[DFT (r2SCAN)] Pd4SiP (Pnma): average interband contribution to Im(ε) in the 800–2500 nm range = 36